Calculations on NaCaNi [P-3m1] with DFT-r2SCAN yield a width of hyperbolic range of 0.00 eV and a mean interband ε2 from 800 to 2500 nm of 16.
Calculations on Y2B4C [Immm] with DFT-r2SCAN yield a width of hyperbolic range of 0.00 eV and a mean interband ε2 from 800 to 2500 nm of 19.
With DFT-r2SCAN, we obtain for VMo2Rh9 [P4/mmm] a width of hyperbolic range of 0.00 eV and a mean interband ε2 from 800 to 2500 nm of 76.
Calculations on SrNi5Zn7 [Imm2] with DFT-r2SCAN yield a width of hyperbolic range of 0.00 eV and a mean interband ε2 from 800 to 2500 nm of 44.
Calculations on RuRhAl2 [P4/mmm] with DFT-r2SCAN yield a width of hyperbolic range of 0.00 eV and a mean interband ε2 from 800 to 2500 nm of 17.
With DFT-r2SCAN, we obtain for MgNi6Al5 [Immm] a width of hyperbolic range of 0.00 eV and a mean interband ε2 from 800 to 2500 nm of 6.6.
With DFT-r2SCAN, we obtain for TiTaMo [P3m1] a width of hyperbolic range of 0.00 eV and a mean interband ε2 from 800 to 2500 nm of 56.
Calculations on Sr2Pt6GeAs [C2/m] with DFT-r2SCAN yield a width of hyperbolic range of 0.00 eV and a mean interband ε2 from 800 to 2500 nm of 29.